r2SCAN+rVV10 run on β-Si3N4(0001) with 6.0 OH and 6.0 NH per nm², in which Cl has replaced 2.0 OH per nm², reaction OH(surface) + 1/2 Cl2(g) → Cl(surface) + 1/2 O2(g) + 1/2 H2(g), surface unit cell of 1.50 nm² (remark: not checked against measurements; the starting surface has a lower form) finished: coverage-averaged reaction energy, 0 → this coverage = 1.78 eV
RPBE//r2SCAN+rVV10 run on Br adsorbed on clean Cu(111), coverage 4.6 nm⁻², reaction Br(g) → Br(surface), surface unit cell of 0.66 nm² (remark: r2SCAN+rVV10 missed its lab check) finished: coverage-averaged reaction energy, 0 → this coverage = -2.46 eV
RPBE//r2SCAN+rVV10 run on initially bare Al(110), after adsorbing 13.3 O per nm², reaction 1/2 O2(g) → O(surface), 0.90 nm² cell (remark: r2SCAN+rVV10 missed its lab check; a rebuilt layer, which a real surface needn't reach) finished: coverage-averaged reaction energy, 0 → this coverage = -4.25 eV, mean ΔE_rxn from 8.9 nm⁻² up to this coverage = -4.57 eV
rev-vdW-DF2//r2SCAN+rVV10 run on hydroxylated m-HfO2(001) [7.6 bridging OH nm⁻², 0.9 OH nm⁻² → F], reaction OH(surface) + HF(g) → F(surface) + H2O(g), surface unit cell of 1.05 nm² (remark: not checked against measurements) finished: coverage-averaged reaction energy, 0 → this coverage = -0.43 eV